Calculated properties

- clean (-111)-oriented slab of monoclinic ZrO2, etch step *ZrCl + *O + HCl(g) → *ZrCl-Cl + *O-H (HCl splitting its H-Cl bond; once the site has reacted with 1 HCl), 1.33 nm² cell: r2SCAN+rVV10 bond length of the newly formed Zr–Cl bond in the product state 2.85 angstrom